Calculated properties

Within r²SCAN, a MoRu₇(112̄0) slab (space group P6̄m2) (6.8 Å thick film) is found to have an E_surf of 3.38 J m⁻².
Within HSE, a LaRuAsO(100) slab (space group P4/nmm) (6.1 Å thick film) is found to have a vacuum work function of 3.64 eV.
Within MACE-MPA-0 (machine-learned potential), a NiSe₂(001) slab (space group I4₁/amd) (9.7 Å thick film) is found to have an E_surf of 0.35 J m⁻².
Within HSE, a TiCuSn₄(101) slab (space group P4/mcc) (8.4 Å thick film) is found to have a calculated band gap of 0.00 eV.
Within GGA-PBEsol, neutral Hᵢ in RbNaIrF₆ (space group P312) (supercell size: 27 atoms) is found to have a net spin magnetisation per cell of 2 μ_B and a largest single-site spin moment (m_max) of 0.455 μ_B.
Fe substituting for Pt in CsHPtF6 (space group C2) (1 in 4) was studied in HISS (remark: doubtful), where its calculated maximum gap around the Fermi energy equals 2.333 eV.
A neutral O vacancy (next to 2 Ir and 4 Li) in Li3IrO4 (space group P-1) (32-atom cell, from the pure elements) was studied in HSE (remark: doubtful: it includes the strain energy of another functional's geometry), where its formation energy equals 3.05 eV.
Within HSE12, a SnGe₄Se₂Te₃(112̄0) slab (space group R3m) (8.3 Å thick film) is found to have a conduction band minimum below the vacuum level of 3.88 eV.
a Sc₃FeIn₃Ge₂(101̄0) slab (space group P6̄2m) (6.1 Å thick film) was studied in r²SCAN, where its DOS within ~0.2 eV of EF equals 0.361 states/eV per atom, its spin polarisation in the vicinity of the Fermi level equals -7.44 % and its largest single-site spin moment (m_max) equals 2.392 μ_B.
an YScInAl(110) slab (space group F4̄3m) (10.0 Å thick film) was studied in r²SCAN, where its calculated band gap equals 0.00 eV.
a Ti₆SnSb₂(101̄0) slab (space group P6̄2m) (6.2 Å thick film) was studied in r²SCAN+SOC (remark: doubtful: it includes the strain energy of another functional's geometry), where its E_surf equals 1.59 J m⁻².
Within r²SCAN, a neutral As vacancy (next to 4 Ga) in InGa3N2As2 (space group Pm) (32-atom cell) is found to have an average outward displacement of the defect's nearest neighbors of -0.139 Å and a maximum atomic displacement in the host lattice of 0.483 Å.
I_Se (site 1 of 3) in Cd₇ZnS₅Se₃ (space group P3m1) (1 in every 9 substituted) was studied in HSE, where its calculated electronic gap between occupied and empty levels equals 0.000 eV.
Within r²SCAN+rVV10, neutral Vac_Al (site 2 of 2) in V₁₂MnAl₃ (space group Pmmm) (relative to the pure elements, supercell of 32 atoms) is found to have a formation energy of 4.06 eV.
Within r²SCAN+rVV10, a Ru₅Ni₃(112̄0) slab (space group P6̄m2) (6.6 Å thick film) is found to have a DOS within ~0.2 eV of EF of 1.549 states/eV per atom.
Cd substituting for Cr in CrN (space group I4/mmm) (1 in 16) was studied in r²SCAN, where its a equals 2.965 Å, its cell length c equals 4.176 Å, its average bond length at the dopant site (6 nearest neighbors) equals 2.233 Å and its relative variation of the volume per atom equals 2.562 %.
Within WC, Y_Sc (site 1 of 4) in Sc₉ZrIn₂ (space group P4/mmm) (1 in every 18 substituted) is found to have a DOS within ~0.4 eV of EF of 1.406 states/eV per atom.
Within GGA-PBEsol, a RhAuCu₂(110) slab (space group P4/mmm) (7.8 Å thick film) is found to have a DOS within ~0.2 eV of EF of 1.203 states/eV per atom.
Pt₂BiSe₃ (space group R3̄m) was studied in r²SCAN+D3(BJ), where its a equals 7.454 Å and its cell length c equals 17.11 Å.
Ca_Na in CsNa₂TaS₄ (space group I4̄2m) (1 in every 8 substituted) was studied in r²SCAN, where its a equals 7.262 Å, its cell length c equals 8.986 Å, its average bond length at the dopant site (4 nearest neighbors) equals 2.756 Å and its relative variation of the volume per atom equals -0.046 %.
Within r²SCAN, a Mo₂PtPd₆(100) slab (space group C2/m) (11.0 Å thick film) is found to have an average nearest-neighbor distance ⟨dNN⟩ of 2.654 Å, a film thickness measured between the outermost atomic centers of 10.18 Å and a smallest interatomic separation of 2.561 Å.
The (001) surface of Mo (space group Pm-3n) (3.1 Å film) was studied in r²SCAN, where its average nearest-neighbor distance ⟨dNN⟩ equals 2.372 Å, its film thickness measured between the outermost atomic centers equals 2.200 Å and its smallest interatomic separation equals 2.201 Å.
Pd₅Ni (space group R32) was studied in MACE-MPA-0 (machine-learned potential), where its cell volume per atom equals 14.9 Å^3/atom.
Within GGA-PBEsol, Mo_Ti in Ti₂Co₃Ni (space group R3̄m) (1 in every 8 substituted) (remark: doubtful: the cells may be in different spin or electronic states, so their differences needn't come from the stated change) is found to have a DOS within ~0.4 eV of EF of 1.403 states/eV per atom.